Computed values

Crystal; Symmetry; Functional; Result
Li4H(NH2)3; Pmm2; hybrid DFT (HSE06); "theoretical lowest direct bandgap 5.06 eV; density 0.98 g cm⁻³; ΔE vs. competing phases 41 meV/atom"
La2SeS2; Pnma; DFT-PBE; "density 5.34 g cm⁻³; ΔE vs. competing phases -8 meV/atom; cohesive energy 5.60 eV atom⁻¹"
NiThO3; #221; r2SCAN+U+rVV10; cell volume per atom 11.2 Å³ per atom
EuSiF6; #166; hybrid DFT (HSE06); HSE06 band gap 4.66 eV